First-principles data

Compound; Symmetry; Method; Remark; Result
La₄CSeS₂; P2/m; r2SCAN+rVV10; -; "Drude plasma frequency 3.04 eV; √⟨v_F²⟩ 5.15 ×10⁵ m/s; ρ0λ product 29.6 ×10⁻¹⁶ Ω m²; minimum plasma frequency 2.77 eV; Drude plasma energy (maximum over directions) 3.37 eV; product of resistivity and electron mean free path along the most favourable axis 24.5 ×10⁻¹⁶ Ω m²"
LiTl₂EuCl₆; P2₁/c; r2SCAN+rVV10; -; formation energy -1.86 eV/atom
Ba₂PmAg₅S₆; C2/m; DFT-HSE06; 4f levels left out; calculated energy gap 2.13 eV
Hf₂Ru₅B₂As; P4/mbm; DFT-r2SCAN; -; "per-atom electron population of the occupied Hf(5d) states 2.8; Hf 5d-band center vs. EF (occupied states) -3.01 eV; per-atom electron population of the occupied Ru(4d) states 7.3; Ru 4d-band center vs. EF (occupied states) -2.88 eV; per-atom electron population of the occupied B(2p) states 2.4; B 2p-band center vs. EF (occupied states) -4.37 eV"
K₂ReBr₄Cl₂; C2/m; r2SCAN+rVV10; -; ΔE to next VB (same spin) 0.17 eV
Zr₆B₂CS₃; C2/m; DFT-r2SCAN; -; "per-atom electron population of the occupied S(3p) states 4.7; S 3p-band center vs. EF (occupied states) -5.14 eV"
MgTeF₆; R3̄; DFT-r2SCAN; -; "electron effective mass in the ab plane 1.5 mₑ; me*[001] 1.4 mₑ"
TaNb14Ru; P4/mmm; DFT-r2SCAN; -; density of states at the Fermi level 1.18 per eV per atom
GdReH9; P63/mmc; r2SCAN shifted to the HSE06 gap; -; "direct absorption onset at α = 10 μm⁻¹ 0.77 eV; ideal solar cell efficiency for a 0.5 μm thick absorber with direct absorption only 17.0 %"
YSc₂InO; P4/mmm; DFT-r2SCAN; -; "zz component of the In electric-field-gradient tensor in its principal axis system 3.61 ×10²¹ V/m²; EFG asymmetry parameter η at the In site 0.00; modulus of the indium nuclear quadrupole coupling e²Qq/h 67.4 MHz; highest nuclear quadrupole resonance frequency of indium 11.2 MHz; zz component of the O electric-field-gradient tensor in its principal axis system -0.89 ×10²¹ V/m²; EFG asymmetry parameter η at the O site 0.00"
Y₄MgMn₃O₁₂; P1̄; r2SCAN+U; -; "electron m* at 10° relative to [11̄0] 0.99 mₑ; me*[001] 1.2 mₑ; electron m* at 13° relative to [110] 1.6 mₑ"
MnAsSe; P2₁/c; DFT-HSE06; -; calculated energy gap 0.00 eV